Q: What does RPBE on rescaled r2SCAN geometries give for an unsupported 1.24-nm-thick nanosheet with (100) faces, made of cubic gold (Fm$\bar{3}$m) (6 monolayers, 300 K, transport along [001]) (remark: not checked against measurements)?
A: The width-normalized ballistic conductance at ΔE$_{F}$ = -0.2 eV is 12.6 G₀/nm, the width-normalized ballistic conductance at ΔE$_{F}$ = -0.1 eV is 12.6 G₀/nm, the width-normalized ballistic conductance at ΔE$_{F}$ = +0.1 eV is 12.9 G₀/nm and the width-normalized ballistic conductance at ΔE$_{F}$ = +0.2 eV is 13.1 G₀/nm.

Task: estimate the r²SCAN result for an unsupported 1.07-nm-thick nanosheet with (100) faces, made of cubic copper (Fm$\bar{3}$m) (6 atomic layers thick, top surface covered by an ordered fluorine overlayer at 7.8 atoms nm⁻², T = 300 K, current ∥ [011]) (remark: not checked against measurements).
Answer: width-normalized ballistic conductance at ΔE$_{F}$ = -0.2 eV 10.1 G₀/nm, width-normalized ballistic conductance at ΔE$_{F}$ = -0.1 eV 8.43 G₀/nm, width-normalized ballistic conductance at ΔE$_{F}$ = +0.1 eV 9.42 G₀/nm and width-normalized ballistic conductance at ΔE$_{F}$ = +0.2 eV 12.5 G₀/nm

Q: What does PBEsol on rescaled r2SCAN geometries give for an unsupported 0.73-nm-thick nanosheet with (100) faces, made of cubic PtAl (P2$_{1}$3) (6 atomic layers, both surfaces Al/Pt-terminated and cut 0.92 Å above the next Al/Pt plane, T = 300 K, transport along the lower-conductivity in-plane <100> direction) (remark: not checked against measurements)?
A: The conductance per unit width in the ballistic limit is 4.52 G₀/nm, the area-normalized ballistic conductance is 0.479 ×10¹⁵ S/m², the bulk-normalized ballistic conductance per area is 2.30 and the CRTA conductivity divided by the bulk value at identical τ is 1.96.

Task: estimate the PBEsol + non-self-consistent spin-orbit coupling on rescaled r2SCAN geometries result for an unsupported 0.67-nm-thick nanosheet with (111) faces, made of cubic iridium (Fm$\bar{3}$m) (3 atomic layers thick, top surface covered by an ordered chlorine overlayer at 7.8 atoms nm⁻², T = 300 K, current ∥ [1$\bar{2}$1]) (remark: not checked against measurements; the adsorbed atoms are so close that they probably repel and overlap).
Answer: conductance per unit width in the ballistic limit 13.4 G₀/nm, area-normalized ballistic conductance 1.57 ×10¹⁵ S/m², bulk-normalized ballistic conductance per area 0.816, CRTA conductivity divided by the bulk value at identical τ 0.543 and ballistic conductance ratio G/G$_{clean}$ (same crystallographic direction) 0.792

Task: estimate the r²SCAN result for an unsupported 3.01-nm-thick nanosheet with (111) faces, made of cubic ruthenium monoaluminide (Pm$\bar{3}$m) (conduction along [10$\bar{1}$] at 300 K, 35 layers of atoms, each face ending in aluminum) (remark: not checked against measurements).
Answer: conductance per unit width in the ballistic limit 34.7 G₀/nm, area-normalized ballistic conductance 0.892 ×10¹⁵ S/m², bulk-normalized ballistic conductance per area 0.656 and CRTA conductivity divided by the bulk value at identical τ 0.415

Q: What does r²SCAN give for an unsupported 0.67-nm-thick nanosheet with (110) faces, made of cubic elemental rhodium (Fm$\bar{3}$m) (5 atomic layers thick, top surface covered by an ordered fluorine overlayer at 9.8 atoms nm⁻², T = 300 K, current ∥ [001]) (remark: not checked against measurements; magnetic here, unlike the bulk, perhaps spuriously; functionals differ widely on its moments)?
A: The width-normalized ballistic conductance at ΔE$_{F}$ = -0.2 eV is 9.55 G₀/nm, the width-normalized ballistic conductance at ΔE$_{F}$ = -0.1 eV is 9.12 G₀/nm, the width-normalized ballistic conductance at ΔE$_{F}$ = +0.1 eV is 8.05 G₀/nm and the width-normalized ballistic conductance at ΔE$_{F}$ = +0.2 eV is 8.34 G₀/nm.

Task: estimate the PBEsol + non-self-consistent spin-orbit coupling on rescaled r2SCAN geometries result for an unsupported 1.12-nm-thick nanosheet with (111) faces, made of cubic IrAl (Pm$\bar{3}$m) (conduction along [10$\bar{1}$] at 300 K, 13 layers of atoms, each face ending in aluminum) (remark: not checked against measurements).
Answer: conductance per unit width in the ballistic limit 6.84 G₀/nm, area-normalized ballistic conductance 0.472 ×10¹⁵ S/m², bulk-normalized ballistic conductance per area 1.54 and CRTA conductivity divided by the bulk value at identical τ 1.15

Task: estimate the r²SCAN result for an unsupported 1.18-nm-thick nanosheet with (001) faces, made of tetragonal niobium monoarsenide (I4$_{1}$md) (8-atomic-layer asymmetric slab, ordered H adsorption on the Nb-terminated top side at 8.3 × 10¹⁴ atoms/cm², 300 K, conduction along the high-conductance in-plane <100> axis) (remark: not checked against measurements; magnetic here, unlike the bulk, perhaps spuriously; functionals differ widely on its moments).
Answer: width-normalized ballistic conductance at ΔE$_{F}$ = -0.2 eV 6.95 G₀/nm, width-normalized ballistic conductance at ΔE$_{F}$ = -0.1 eV 6.44 G₀/nm, width-normalized ballistic conductance at ΔE$_{F}$ = +0.1 eV 4.55 G₀/nm and width-normalized ballistic conductance at ΔE$_{F}$ = +0.2 eV 4.53 G₀/nm

Q: What does RPBE on rescaled r2SCAN geometries give for a free-standing 0.42 nm thick (110) film of RhAl (Pm-3m) (2 atomic layers, 300 K, current along [1-10]) (remark: not checked against measurements)?
A: The conductance per unit width in the ballistic limit is 5.44 G₀/nm, the area-normalized ballistic conductance is 0.987 ×10¹⁵ S/m², the bulk-normalized ballistic conductance per area is 2.35 and the CRTA conductivity divided by the bulk value at identical τ is 1.83.

Q: What does PBEsol + non-self-consistent spin-orbit coupling on rescaled r2SCAN geometries give for an unsupported 0.7-nm-thick nanosheet with (110) faces, made of cubic elemental tantalum (Im$\bar{3}$m) (3 atomic layers thick, top surface covered by an ordered chlorine overlayer at 6.5 atoms nm⁻², T = 300 K, current ∥ [1$\bar{1}$$\bar{1}$]) (remark: not checked against measurements)?
A: The conductance per unit width in the ballistic limit is 9.14 G₀/nm, the area-normalized ballistic conductance is 1.02 ×10¹⁵ S/m², the bulk-normalized ballistic conductance per area is 0.561, the CRTA conductivity divided by the bulk value at identical τ is 0.388 and the ballistic conductance ratio G/G$_{clean}$ (same crystallographic direction) is 0.725.

Task: estimate the GGA-PBEsol result for a free-standing 0.8 nm thick (110) film of CoAl (Pm-3m) (4 atomic layers, 300 K, current along [1-10]) (remark: not checked against measurements).
Answer: conductance per unit width in the ballistic limit 5.76 G₀/nm, area-normalized ballistic conductance 0.559 ×10¹⁵ S/m², bulk-normalized ballistic conductance per area 1.28 and CRTA conductivity divided by the bulk value at identical τ 0.897

Task: estimate the RPBE on rescaled r2SCAN geometries result for a free-standing 1.22 nm thick (11-20) film of Ru (P63/mmc) (9 atomic layers, 300 K, current along [1-100]) (remark: not checked against measurements; functionals differ widely on its moments).
Answer: width-normalized ballistic conductance at ΔE$_{F}$ = -0.2 eV 10.8 G₀/nm, width-normalized ballistic conductance at ΔE$_{F}$ = -0.1 eV 11.2 G₀/nm, width-normalized ballistic conductance at ΔE$_{F}$ = +0.1 eV 12.6 G₀/nm and width-normalized ballistic conductance at ΔE$_{F}$ = +0.2 eV 13.8 G₀/nm

Task: estimate the PBEsol + non-self-consistent spin-orbit coupling on rescaled r2SCAN geometries result for an unsupported 1.21-nm-thick nanosheet with (100) faces, made of tetragonal tantalum monoarsenide (I4$_{1}$md) (7 monolayers, 300 K, transport along [001]) (remark: not checked against measurements; functionals differ widely on its moments).
Answer: width-normalized ballistic conductance at ΔE$_{F}$ = -0.2 eV 1.92 G₀/nm, width-normalized ballistic conductance at ΔE$_{F}$ = -0.1 eV 1.98 G₀/nm, width-normalized ballistic conductance at ΔE$_{F}$ = +0.1 eV 1.33 G₀/nm and width-normalized ballistic conductance at ΔE$_{F}$ = +0.2 eV 1.62 G₀/nm

Task: estimate the PBEsol on rescaled r2SCAN geometries result for an unsupported 1.01-nm-thick nanosheet with (0001) faces, made of hexagonal tantalum(III) nitride (P$\bar{6}$m2) (conduction along [11$\bar{2}$0] at 300 K, 7 layers of atoms, each face ending in tantalum) (remark: not checked against measurements; functionals differ widely on its moments).
Answer: conductance per unit width in the ballistic limit 8.63 G₀/nm, area-normalized ballistic conductance 0.665 ×10¹⁵ S/m², bulk-normalized ballistic conductance per area 14.3 and CRTA conductivity divided by the bulk value at identical τ 13.3

Task: estimate the PBEsol on rescaled r2SCAN geometries result for an unsupported 0.63-nm-thick nanosheet with (0001) faces, made of hexagonal vanadium disilicide (P6$_{2}$22) (3 monolayers, 300 K, transport along [11$\bar{2}$0]) (remark: not checked against measurements).
Answer: width-normalized ballistic conductance at ΔE$_{F}$ = -0.2 eV 3.99 G₀/nm, width-normalized ballistic conductance at ΔE$_{F}$ = -0.1 eV 3.58 G₀/nm, width-normalized ballistic conductance at ΔE$_{F}$ = +0.1 eV 4.12 G₀/nm and width-normalized ballistic conductance at ΔE$_{F}$ = +0.2 eV 4.80 G₀/nm

Task: estimate the r²SCAN result for an unsupported 0.61-nm-thick nanosheet with (001) faces, made of tetragonal titanium monoaluminide (P4/mmm) (indices of the four-atom cell, 3 atomic layers, both faces Al-terminated, 300 K, current along [100]) (remark: not checked against measurements).
Answer: width-normalized ballistic conductance at ΔE$_{F}$ = -0.2 eV 4.70 G₀/nm, width-normalized ballistic conductance at ΔE$_{F}$ = -0.1 eV 3.59 G₀/nm, width-normalized ballistic conductance at ΔE$_{F}$ = +0.1 eV 2.23 G₀/nm and width-normalized ballistic conductance at ΔE$_{F}$ = +0.2 eV 3.23 G₀/nm

Q: What does r²SCAN give for an unsupported 0.54-nm-thick nanosheet with (111) faces, made of cubic rhodium monosilicide (P2$_{1}$3) (asymmetric slab of 8 atomic layers, Rh-terminated top surface cut 0.81 Å above the next Si layer, T = 300 K, transport along [1$\bar{2}$1]) (remark: not checked against measurements)?
A: The conductance per unit width in the ballistic limit is 2.55 G₀/nm, the area-normalized ballistic conductance is 0.366 ×10¹⁵ S/m², the bulk-normalized ballistic conductance per area is 3.70 and the CRTA conductivity divided by the bulk value at identical τ is 2.36.

Q: What does PBEsol on rescaled r2SCAN geometries give for an unsupported 2.45-nm-thick nanosheet with (111) faces, made of cubic cobalt disilicide (Fm$\bar{3}$m) (atomic layers: 24, termination: Si on Co (both faces), unrelaxed first interlayer spacing: 0.77 Å, temperature: 300 K, current direction: [1$\bar{2}$1]) (remark: not checked against measurements)?
A: The width-normalized ballistic conductance at ΔE$_{F}$ = -0.2 eV is 26.0 G₀/nm, the width-normalized ballistic conductance at ΔE$_{F}$ = -0.1 eV is 24.0 G₀/nm, the width-normalized ballistic conductance at ΔE$_{F}$ = +0.1 eV is 23.2 G₀/nm and the width-normalized ballistic conductance at ΔE$_{F}$ = +0.2 eV is 20.7 G₀/nm.

Q: What does r²SCAN give for an unsupported 1.02-nm-thick nanosheet with (100) faces, made of cubic scandium trialuminide (Pm$\bar{3}$m) (5-atomic-layer slab, Al termination on both surfaces, ordered N overlayer adsorbed on the upper one at a coverage of 6 atoms/nm², 300 K, current ∥ [011]) (remark: not checked against measurements)?
A: The width-normalized ballistic conductance at ΔE$_{F}$ = -0.2 eV is 7.64 G₀/nm, the width-normalized ballistic conductance at ΔE$_{F}$ = -0.1 eV is 6.79 G₀/nm, the width-normalized ballistic conductance at ΔE$_{F}$ = +0.1 eV is 5.17 G₀/nm and the width-normalized ballistic conductance at ΔE$_{F}$ = +0.2 eV is 4.90 G₀/nm.

Task: estimate the RPBE on rescaled r2SCAN geometries result for an unsupported 1.11-nm-thick nanosheet with (0001) faces, made of hexagonal molybdenum monophosphide (P$\bar{6}$m2) (7-atomic-layer slab, Mo termination on both surfaces, ordered O overlayer adsorbed on the upper one at a coverage of 5.5 atoms/nm², 300 K, current ∥ [11$\bar{2}$0]) (remark: not checked against measurements).
Answer: conductance per unit width in the ballistic limit 7.39 G₀/nm, area-normalized ballistic conductance 0.512 ×10¹⁵ S/m², bulk-normalized ballistic conductance per area 0.847, CRTA conductivity divided by the bulk value at identical τ 0.373 and ballistic conductance ratio G/G$_{clean}$ (same crystallographic direction) 0.801

Task: estimate the RPBE on rescaled r2SCAN geometries result for an unsupported 1.16-nm-thick nanosheet with (100) faces, made of cubic columbium (Im$\bar{3}$m) (7 monolayers, 300 K, transport along [011]) (remark: not checked against measurements).
Answer: width-normalized ballistic conductance at ΔE$_{F}$ = -0.2 eV 17.1 G₀/nm, width-normalized ballistic conductance at ΔE$_{F}$ = -0.1 eV 18.4 G₀/nm, width-normalized ballistic conductance at ΔE$_{F}$ = +0.1 eV 14.3 G₀/nm and width-normalized ballistic conductance at ΔE$_{F}$ = +0.2 eV 14.3 G₀/nm

Task: estimate the PBEsol + non-self-consistent spin-orbit coupling on rescaled r2SCAN geometries result for an unsupported 0.95-nm-thick nanosheet with (100) faces, made of cubic molybdenum (Im$\bar{3}$m) (6 monolayers, 300 K, transport along [001]) (remark: not checked against measurements).
Answer: conductance per unit width in the ballistic limit 11.6 G₀/nm, area-normalized ballistic conductance 0.957 ×10¹⁵ S/m², bulk-normalized ballistic conductance per area 0.739 and CRTA conductivity divided by the bulk value at identical τ 0.394

Q: What does r²SCAN give for an unsupported 1.28-nm-thick nanosheet with (0001) faces, made of hexagonal tungsten monocarbide (P$\bar{6}$m2) (conduction along [11$\bar{2}$0] at 300 K, 9 layers of atoms, each face ending in tungsten) (remark: not checked against measurements)?
A: The conductance per unit width in the ballistic limit is 6.51 G₀/nm, the area-normalized ballistic conductance is 0.394 ×10¹⁵ S/m², the bulk-normalized ballistic conductance per area is 1.49 and the CRTA conductivity divided by the bulk value at identical τ is 1.48.

Q: What does PBEsol on rescaled r2SCAN geometries give for an unsupported 0.62-nm-thick nanosheet with (110) faces, made of cubic cobalt monosilicide (P2$_{1}$3) ([1$\bar{1}$0] transport at 300 K, slab of 12 atomic layers with two silicon-terminated surfaces, each cleaved 0.58 Å above the subsurface Co/Si layer) (remark: not checked against measurements; functionals differ widely on its moments)?
A: The width-normalized ballistic conductance at ΔE$_{F}$ = -0.2 eV is 1.21 G₀/nm, the width-normalized ballistic conductance at ΔE$_{F}$ = -0.1 eV is 2.42 G₀/nm, the width-normalized ballistic conductance at ΔE$_{F}$ = +0.1 eV is 3.47 G₀/nm and the width-normalized ballistic conductance at ΔE$_{F}$ = +0.2 eV is 3.78 G₀/nm.

Q: What does PBEsol + non-self-consistent spin-orbit coupling on rescaled r2SCAN geometries give for an unsupported 3.02-nm-thick nanosheet with (111) faces, made of cubic wolfram (Im$\bar{3}$m) (33 monolayers, 300 K, transport along [1$\bar{2}$1]) (remark: not checked against measurements)?
A: The width-normalized ballistic conductance at ΔE$_{F}$ = -0.2 eV is 16.7 G₀/nm, the width-normalized ballistic conductance at ΔE$_{F}$ = -0.1 eV is 14.4 G₀/nm, the width-normalized ballistic conductance at ΔE$_{F}$ = +0.1 eV is 13.5 G₀/nm and the width-normalized ballistic conductance at ΔE$_{F}$ = +0.2 eV is 15.0 G₀/nm.

Task: estimate the RPBE on rescaled r2SCAN geometries result for a free-standing 0.57 nm thick (110) film of CuAl2 (I4/mcm) (5 atomic layers, both faces Al-terminated and cut 1.35 Å above the next Al layer, with 4.9 O atoms/nm² adsorbed in an ordered layer on the top face, 300 K, current along [001]) (remark: not checked against measurements).
Answer: conductance per unit width in the ballistic limit 3.22 G₀/nm, area-normalized ballistic conductance 0.433 ×10¹⁵ S/m², bulk-normalized ballistic conductance per area 0.383, CRTA conductivity divided by the bulk value at identical τ 0.246 and ballistic conductance ratio G/G$_{clean}$ (same crystallographic direction) 0.485

Task: estimate the RPBE on rescaled r2SCAN geometries result for an unsupported 0.61-nm-thick nanosheet with (110) faces, made of cubic nickel monoaluminide (Pm$\bar{3}$m) (3 atomic layers thick, top surface covered by an ordered oxygen overlayer at 8.6 atoms nm⁻², T = 300 K, current ∥ [001]) (remark: not checked against measurements).
Answer: width-normalized ballistic conductance at ΔE$_{F}$ = -0.2 eV 6.48 G₀/nm, width-normalized ballistic conductance at ΔE$_{F}$ = -0.1 eV 6.59 G₀/nm, width-normalized ballistic conductance at ΔE$_{F}$ = +0.1 eV 5.12 G₀/nm and width-normalized ballistic conductance at ΔE$_{F}$ = +0.2 eV 4.46 G₀/nm

Q: What does r²SCAN give for a free-standing 0.19 nm thick (100) film of Mo3Al (Pm-3n) (1 atomic layer, both faces Al/Mo-terminated, 300 K, current along the less conductive in-plane <100> axis) (remark: not checked against measurements; magnetic here, unlike the bulk, perhaps spuriously; functionals differ widely on its moments)?
A: The width-normalized ballistic conductance at ΔE$_{F}$ = -0.2 eV is 1.37 G₀/nm, the width-normalized ballistic conductance at ΔE$_{F}$ = -0.1 eV is 1.51 G₀/nm, the width-normalized ballistic conductance at ΔE$_{F}$ = +0.1 eV is 1.69 G₀/nm and the width-normalized ballistic conductance at ΔE$_{F}$ = +0.2 eV is 1.70 G₀/nm.

Task: estimate the r²SCAN result for a free-standing 1.79 nm thick (100) film of Al (Fm-3m) (9 atomic layers, 300 K, current along [011]) (remark: not checked against measurements).
Answer: conductance per unit width in the ballistic limit 30.7 G₀/nm, area-normalized ballistic conductance 1.33 ×10¹⁵ S/m², bulk-normalized ballistic conductance per area 0.965 and CRTA conductivity divided by the bulk value at identical τ 0.904

Task: estimate the PBEsol on rescaled r2SCAN geometries result for a free-standing 0.31 nm thick (111) film of NiSi2 (Fm-3m) (3 atomic layers, both faces Si-terminated and cut 0.78 Å above the next Ni layer, 300 K, current along [1-21]) (remark: not checked against measurements).
Answer: width-normalized ballistic conductance at ΔE$_{F}$ = -0.2 eV 2.91 G₀/nm, width-normalized ballistic conductance at ΔE$_{F}$ = -0.1 eV 3.62 G₀/nm, width-normalized ballistic conductance at ΔE$_{F}$ = +0.1 eV 4.36 G₀/nm and width-normalized ballistic conductance at ΔE$_{F}$ = +0.2 eV 4.51 G₀/nm

Q: What does PBEsol on rescaled r2SCAN geometries give for an unsupported 1.91-nm-thick nanosheet with (100) faces, made of cubic titanium(III) nitride (Fm$\bar{3}$m) (9 monolayers, 300 K, transport along [011]) (remark: not checked against measurements)?
A: The width-normalized ballistic conductance at ΔE$_{F}$ = -0.2 eV is 26.9 G₀/nm, the width-normalized ballistic conductance at ΔE$_{F}$ = -0.1 eV is 28.4 G₀/nm, the width-normalized ballistic conductance at ΔE$_{F}$ = +0.1 eV is 30.1 G₀/nm and the width-normalized ballistic conductance at ΔE$_{F}$ = +0.2 eV is 31.8 G₀/nm.

Q: What does RPBE on rescaled r2SCAN geometries give for an unsupported 1.9-nm-thick nanosheet with (10$\bar{1}$0) faces, made of hexagonal osmium (P6$_{3}$/mmc) (conduction along [0001] at 300 K, 16 layers of atoms, each face ending in Os and cut 0.79 Å above the layer beneath) (remark: not checked against measurements; functionals differ widely on its moments)?
A: The conductance per unit width in the ballistic limit is 23.0 G₀/nm, the area-normalized ballistic conductance is 0.932 ×10¹⁵ S/m², the bulk-normalized ballistic conductance per area is 0.659, the CRTA conductivity divided by the bulk value at identical τ is 0.455 and the G↑/(G↑ + G↓) in the ballistic limit (↑ = majority spin) is 52 %.